[r²SCAN ΔSCF on r²SCAN+rVV10 geometries] p(2×2) asymmetric-dimer reconstruction of clean Si(100), surface Si atom (bonded to 3 Si, and to I of the adsorbate; 0.5 Å below the adsorbate-free surface's top heavy atom; one of 3 alike) beside reacted TiI4 (split into I3Ti (on Si) and I (on Si)), at a coverage of 0.85/nm² (remark: its lab check passed, but had no case like this; other products may be lower): silicon 2p3/2 ionisation energy referred to the adsorbate-free surface's vacuum level after calibration against a single measured line = 105.00 eV, ΔBE(Si 2p3/2) vs. the substrate peak = 0.76 eV, initial-state contribution to the Si 2p3/2 core-level shift relative to the substrate peak = 0.80 eV, screening component of the substrate-referenced silicon 2p3/2 binding-energy shift = -0.04 eV
[PBEsol ΔSCF on r²SCAN+rVV10 geometries] bare CoSi2(111) slab whose topmost trilayer is Si–Co–Si, surface Si atom (bonded to 3 Co and 2 Si, and to O of the adsorbate; level with the adsorbate-free surface's top heavy atom) beside reacted EtCOOH (split into C3H5O (on Co and Si) and OH (on Si)), at a coverage of 0.91/nm² (remark: its lab check passed, but had no case like this; other products may be lower): Si 2p3/2 binding energy (referenced to the Fermi level, calibrated to one measured line) = 99.82 eV, ΔBE(Si 2p3/2) vs. the substrate peak = 0.24 eV